Computed values

r2SCAN+rVV10 predicts that the P42/mnm MoO2(100)/Fm-3m Ir(111) interface has a work of separation of 2.39 J/m², a shortest distance across of 2.04 Å and a contact potential of 0.59 eV.

r2SCAN meta-GGA gives the Ti2Ga–H-terminated diamond(111) interface an interface energy of 0.82 J/m².

r2SCAN+rVV10 predicts that the Fm-3m Ca(111)/P63/mmc InSe(0001) interface (remark: this method failed a lab check: work of separation) has a work of separation of 1.92 J/m².

r2SCAN+rVV10 predicts that the I4/mmm ZrAl3(001)/Fm-3m ZrN(100) interface has a work of separation of 1.90 J/m², a shortest distance across of 2.13 Å and a contact potential of 2.10 eV.

r2SCAN+rVV10 predicts that Cu(001) on top of SrMoO4(112) (scheelite type) (remark: this method failed a lab check: a work of adhesion's change between two substrates) has a work of separation of 0.84 J/m², a work of adhesion (at most twice the metal's surface energy) of 0.84 J/m² and a contact angle of 126 degrees.

r2SCAN meta-GGA gives the largely disordered Lu3Ag/a-ZrO2 interface, with 7 interfacial O atoms per nm² (remark: a learned potential made the glass; this method failed its lab check) an effective work function of 3.388 eV.

r2SCAN+rVV10 gives F-43m ZnS(110)/I-42d CuAlS2(110) (remark: this method missed its lab check) a conduction offset (film less substrate) of -0.51 eV.

r2SCAN+rVV10 predicts that the Pm-3m VRh3(110)/F-43m SiGe(110) interface has a shortest distance across of 2.31 Å and an interface dipole of -1.00 eV.

r2SCAN+rVV10 gives the P4/mmm Sr2Nb5O9(001)/P42/mnm GeO2(100) interface a shortest distance across of 2.41 Å and an interface dipole of -4.82 eV.

HSE06+SOC predicts that the InSb–Hg0.125Cd0.25Mg0.625Te heterointerface, coherently strained to (110)-oriented InSb has a hole barrier from the first layer into the second of 1.090 eV, a calculated first layer's gap of 0.077 eV and a calculated second layer's gap of 1.977 eV.

HSE06+SOC gives the MgSe–GaAs0.5625Sb0.4375 heterointerface, coherently strained to (110)-oriented InP a hole barrier from the first layer into the second of -2.309 eV, a calculated first layer's gap of 3.533 eV and a calculated second layer's gap of 0.653 eV.

r2SCAN meta-GGA gives the ScPt3–InGaP2(001) interface an interface energy of 0.20 J/m².

r2SCAN with HSE06 band edges predicts that the V/a-HfO2 interface (remark: a learned potential made the glass; doubtful) has a hole barrier of 4.119 eV.

r2SCAN+rVV10 with HSE06 band edges predicts that CuZn(110) on top of GaPO4(01−12) (berlinite type) has an electron barrier of 2.48 eV.

r2SCAN+rVV10 predicts that the P4/nmm InBi(001)/Pm-3n Nb3Au(100) interface has a work of separation of 2.31 J/m², a shortest distance across of 2.77 Å and a contact potential of 0.35 eV.

r2SCAN meta-GGA predicts that the PdTe2–BAs(110) interface has an interface energy of 1.14 J/m².

r2SCAN+rVV10 with HSE06 band edges gives P21 HfZrO4(001) [ferroelectric hafnia (100)] contacted by Im-3m Na(110) (remark: this method failed a lab check: a barrier's change between two metals on one substrate) an electron barrier of 1.03 eV and a hole barrier of 4.69 eV.

r2SCAN+rVV10 gives the Im-3m Ta(100)/Fm-3m ScS(100) interface a work of separation of 2.04 J/m², a shortest distance across of 2.49 Å and a contact potential of 1.12 eV.

r2SCAN with HSE06 band edges gives the Ir2Si–Si(001) interface, with interfacial In (remark: this method failed its lab check) an electron barrier of 0.66 eV and a hole barrier of 0.46 eV.

r2SCAN+rVV10 with HSE06 band edges predicts that R-3m RbTbSe2(10-11)/Fd-3m Si(100) (remark: 4f levels left out) has a valence offset (film less substrate) of -1.09 eV and a conduction offset (film less substrate) of 0.33 eV.

r2SCAN with hybrid band edges predicts that the GaN/a-Ge0.9Si0.1O1.71N0.19 interface (remark: a learned potential made the glass) has a hole barrier of 1.929 eV.

r2SCAN+rVV10 gives the Pm-3m Ti3AlN(110)/R-3m PtCoO2(01-12) interface a work of separation of 4.52 J/m², a shortest distance across of 2.04 Å and a contact potential of -1.48 eV.

r2SCAN meta-GGA predicts that substitutional As on the Si site at the Ti5Si3(10-11)/Si(001) interface (1.69×10¹⁴ atoms/cm²) (remark: another sort of site lies lower; an idealized interface; this method failed its lab check) has a shift of the electron barrier (doped less clean) of 0.00 eV.

r2SCAN+rVV10 predicts that the Pm-3m TmTl(110)/C2/m Sc2Si2O7(110) interface has a shortest distance across of 2.17 Å and an interface dipole of 0.58 eV.